DFT results

RPBE on rescaled r2SCAN geometries run on Cu (space group Fm-3m), cleavage through a sheet of Rh on Cu sites in the (100) plane, 3.92 Rh per nm² or 1 per 4 primitive cells of the plane, neutral cell, cut between atomic planes 1.79 Å apart (remark: not checked against measurements) finished: change in the rigid work of separation per Rh atom (from the pure crystal's) = 0.43 eV, peak traction (in rigid separation, estimated at r2SCAN's peak opening) = 20.3 GPa, relative change in the peak traction (from the pure crystal's, estimated at r2SCAN's peak opening) = 11.0 %